Task: estimate the HSE06 on r2SCAN geometries result for an O atom (bonded to 1 In, 1 Ga and 1 Zn; 2.89 Å from the defect) at interstitial H (charge -1; as a hydroxyl; nearest metals Ga at 2.4 Å, Ga at 2.5 Å, Zn at 2.5 Å, Zn at 2.7 Å and In at 2.9 Å) in amorphous InGaZnO4 of low density (5.53 g/cm³) (remark: such values missed their lab check; a learned potential made the glass; metals trap two of the electrons, and in HSE06 such forms are almost never as stable as charge +1; includes a lasting rearrangement of the glass).
Answer: quadrupole coupling C_Q of ¹⁷O 4.24 MHz